Calculated properties

We ran DFT (r2SCAN) on intermetallic Pt9ZnAl2 (P4/mmm) and found that its plasma frequency is 5.27 eV, its rms Fermi velocity is 4.62 ×10⁵ m/s, its resistivity times mean free path is 9.01 ×10⁻¹⁶ Ω m², its lowest plasma frequency is 5.01 eV, its highest plasma frequency is 5.40 eV and its resistivity times mean free path along best axis is 8.60 ×10⁻¹⁶ Ω m².
We ran r2SCAN+rVV10 on TlSn5Br12 (C2/m) and found that its plasma frequency is 0.29 eV, its rms Fermi velocity is 0.70 ×10⁵ m/s, its resistivity times mean free path is 424 ×10⁻¹⁶ Ω m², its lowest plasma frequency is 0.19 eV, its highest plasma frequency is 0.38 eV and its resistivity times mean free path along best axis is 267 ×10⁻¹⁶ Ω m².
When Pd5AuGe (palladium gold germanide) (P4/mmm) is calculated with DFT (r2SCAN), the plasma frequency is 5.40 eV, the rms Fermi velocity is 7.15 ×10⁵ m/s, the resistivity times mean free path is 12.7 ×10⁻¹⁶ Ω m², the lowest plasma frequency is 4.79 eV, the highest plasma frequency is 5.68 eV and the resistivity times mean free path along best axis is 11.7 ×10⁻¹⁶ Ω m².
When MgNiGe2 (P4/nmm) is calculated with DFT (r2SCAN), the plasma frequency is 5.86 eV, the rms Fermi velocity is 8.29 ×10⁵ m/s, the resistivity times mean free path is 12.2 ×10⁻¹⁶ Ω m², the lowest plasma frequency is 2.83 eV, the highest plasma frequency is 6.89 eV and the resistivity times mean free path along best axis is 8.91 ×10⁻¹⁶ Ω m².
When Hg2TlBr (mercury thallium bromide) (Cmcm) is calculated with r2SCAN+rVV10, the plasma frequency is 2.00 eV, the rms Fermi velocity is 6.76 ×10⁵ m/s, the resistivity times mean free path is 88.8 ×10⁻¹⁶ Ω m², the lowest plasma frequency is 0.92 eV, the highest plasma frequency is 2.37 eV and the resistivity times mean free path along best axis is 65.3 ×10⁻¹⁶ Ω m².
When intermetallic La2Mg15Al2 (R-3m) is calculated with DFT (r2SCAN), the plasma frequency is 2.84 eV, the rms Fermi velocity is 5.11 ×10⁵ m/s, the resistivity times mean free path is 33.0 ×10⁻¹⁶ Ω m², the lowest plasma frequency is 2.79 eV, the highest plasma frequency is 2.95 eV and the resistivity times mean free path along best axis is 30.0 ×10⁻¹⁶ Ω m².
We ran DFT (r2SCAN) on HfPdAl (Pnma) and found that its plasma frequency is 3.58 eV, its rms Fermi velocity is 3.88 ×10⁵ m/s, its resistivity times mean free path is 15.7 ×10⁻¹⁶ Ω m², its lowest plasma frequency is 2.81 eV, its highest plasma frequency is 4.63 eV and its resistivity times mean free path along best axis is 9.50 ×10⁻¹⁶ Ω m².
When intermetallic Fe2Ni (C2/m) is calculated with DFT (r2SCAN), the plasma frequency is 6.35 eV, the rms Fermi velocity is 4.67 ×10⁵ m/s, the resistivity times mean free path is 8.96 ×10⁻¹⁶ Ω m², the lowest plasma frequency is 6.17 eV, the highest plasma frequency is 6.50 eV and the resistivity times mean free path along best axis is 7.33 ×10⁻¹⁶ Ω m².
We ran DFT (r2SCAN) on intermetallic Sc2PtGa2 (P4/mbm) and found that its plasma frequency is 3.52 eV, its rms Fermi velocity is 3.91 ×10⁵ m/s, its resistivity times mean free path is 16.1 ×10⁻¹⁶ Ω m², its lowest plasma frequency is 2.40 eV, its highest plasma frequency is 5.07 eV and its resistivity times mean free path along best axis is 8.03 ×10⁻¹⁶ Ω m².
We ran DFT (r2SCAN) on ZrFe4P2 (zirconium iron phosphide) (P4_2/mnm) and found that its plasma frequency is 3.09 eV, its rms Fermi velocity is 2.91 ×10⁵ m/s, its resistivity times mean free path is 17.0 ×10⁻¹⁶ Ω m², its lowest plasma frequency is 2.88 eV, its highest plasma frequency is 3.49 eV and its resistivity times mean free path along best axis is 14.1 ×10⁻¹⁶ Ω m².
We ran DFT (r2SCAN) on intermetallic CaLaMgGa (F-43m) and found that its plasma frequency is 2.96 eV, its rms Fermi velocity is 4.83 ×10⁵ m/s and its resistivity times mean free path is 28.9 ×10⁻¹⁶ Ω m².
When intermetallic WRh6Pt (C2/m) is calculated with DFT (r2SCAN), the plasma frequency is 4.94 eV, the rms Fermi velocity is 3.36 ×10⁵ m/s, the resistivity times mean free path is 7.51 ×10⁻¹⁶ Ω m², the lowest plasma frequency is 4.68 eV, the highest plasma frequency is 5.28 eV and the resistivity times mean free path along best axis is 6.62 ×10⁻¹⁶ Ω m².
We ran DFT (r2SCAN) on Zr3P (zirconium phosphide) (Pnma) and found that its plasma frequency is 2.62 eV, its rms Fermi velocity is 2.58 ×10⁵ m/s, its resistivity times mean free path is 19.6 ×10⁻¹⁶ Ω m², its lowest plasma frequency is 2.25 eV, its highest plasma frequency is 2.87 eV and its resistivity times mean free path along best axis is 16.8 ×10⁻¹⁶ Ω m².
We ran DFT (r2SCAN) on YAg6O8Cl (Fm-3m) and found that its plasma frequency is 2.22 eV, its rms Fermi velocity is 2.18 ×10⁵ m/s and its resistivity times mean free path is 22.9 ×10⁻¹⁶ Ω m².
When MgPd4In (Cmmm) is calculated with DFT (r2SCAN), the plasma frequency is 6.41 eV, the rms Fermi velocity is 8.55 ×10⁵ m/s, the resistivity times mean free path is 11.0 ×10⁻¹⁶ Ω m², the lowest plasma frequency is 6.16 eV, the highest plasma frequency is 6.86 eV and the resistivity times mean free path along best axis is 9.81 ×10⁻¹⁶ Ω m².
We ran DFT (r2SCAN) on intermetallic La3Ag2Au (Cmmm) and found that its plasma frequency is 4.55 eV, its rms Fermi velocity is 5.48 ×10⁵ m/s, its resistivity times mean free path is 13.5 ×10⁻¹⁶ Ω m², its lowest plasma frequency is 4.29 eV, its highest plasma frequency is 4.70 eV and its resistivity times mean free path along best axis is 12.7 ×10⁻¹⁶ Ω m².
When Ca2LaNi8Pt (R-3m) is calculated with DFT (r2SCAN), the plasma frequency is 2.86 eV, the rms Fermi velocity is 2.81 ×10⁵ m/s, the resistivity times mean free path is 18.4 ×10⁻¹⁶ Ω m², the lowest plasma frequency is 2.81 eV, the highest plasma frequency is 2.89 eV and the resistivity times mean free path along best axis is 18.0 ×10⁻¹⁶ Ω m².
When Pd6Sb2Se (P-62m) is calculated with DFT (r2SCAN), the plasma frequency is 4.33 eV, the rms Fermi velocity is 4.28 ×10⁵ m/s, the resistivity times mean free path is 12.7 ×10⁻¹⁶ Ω m², the lowest plasma frequency is 4.27 eV, the highest plasma frequency is 4.35 eV and the resistivity times mean free path along best axis is 11.4 ×10⁻¹⁶ Ω m².
We ran DFT (r2SCAN) on CoTeSe (P213) and found that its plasma frequency is 1.85 eV, its rms Fermi velocity is 2.69 ×10⁵ m/s, its resistivity times mean free path is 43.3 ×10⁻¹⁶ Ω m² and its spin polarisation of current is 92 %.
When intermetallic UCuGa (P6_3/mmc) is calculated with DFT (r2SCAN), the plasma frequency is 2.65 eV, the rms Fermi velocity is 2.35 ×10⁵ m/s, the resistivity times mean free path is 18.5 ×10⁻¹⁶ Ω m², the lowest plasma frequency is 1.98 eV, the highest plasma frequency is 3.63 eV and the resistivity times mean free path along best axis is 10.7 ×10⁻¹⁶ Ω m².
We ran DFT (r2SCAN) on Pd6Cu5Sb (palladium copper antimonide) (Cmmm) and found that its plasma frequency is 4.81 eV, its rms Fermi velocity is 6.60 ×10⁵ m/s, its resistivity times mean free path is 14.8 ×10⁻¹⁶ Ω m², its lowest plasma frequency is 4.06 eV, its highest plasma frequency is 5.63 eV and its resistivity times mean free path along best axis is 11.5 ×10⁻¹⁶ Ω m².
When intermetallic NbCoRuAl (F-43m) is calculated with DFT (r2SCAN), the plasma frequency is 2.89 eV, the rms Fermi velocity is 3.64 ×10⁵ m/s and the resistivity times mean free path is 21.9 ×10⁻¹⁶ Ω m².
When UPSe (P4/nmm) is calculated with DFT (r2SCAN), the plasma frequency is 3.70 eV, the rms Fermi velocity is 4.47 ×10⁵ m/s, the resistivity times mean free path is 27.2 ×10⁻¹⁶ Ω m², the lowest plasma frequency is 0.43 eV, the highest plasma frequency is 4.52 eV and the resistivity times mean free path along best axis is 18.6 ×10⁻¹⁶ Ω m².
We ran DFT (r2SCAN) on MgNiRhSb (magnesium nickel rhodium antimonide) (F-43m) and found that its plasma frequency is 5.70 eV, its rms Fermi velocity is 5.63 ×10⁵ m/s and its resistivity times mean free path is 8.66 ×10⁻¹⁶ Ω m².